Simulation summary

RaSm₂Mo₄O₁₆ (space group C2/c, monoclinic); HSE; crystal density: 5.66 g/cm³
YTi₂Ir₂ (space group I4/mmm, tetragonal), (103) surface plane; r²SCAN; work function Φ: 3.5 eV
Zr9O2N4 (space group P-3c1); r²SCAN; elongation of the crystal's equilibrium form: 1.11; Wulff shape flatness: 1; weighted surface energy of the Wulff shape: 1.961 J/m²; 5 nm particle formation energy: -1.613 eV/atom; Wadell sphericity of the Wulff polyhedron: 0.96
wurtz-stannite Cu₂MgSiS₄, neutral vacancy on the S sublattice (V_S), S-rich growth conditions; HSE; formation enthalpy: 3.1 eV
CeRuGa₂ (space group P2₁/m, monoclinic); r²SCAN; cell volume per atom: 18 Å³/atom
kesterite-type Cu₂ZnSiTe₄, (110) surface plane; r²SCAN; surface energy: 0.5 J/m²
NdSbO₄ (space group P2₁/c, monoclinic); r²SCAN; STH level depth: 1.79 eV; STH binding energy: 0.673 eV
Ca₃Al₃N₅ (space group P-1, triclinic); r2SCAN+rVV10; cell volume per atom: 13 Å³/atom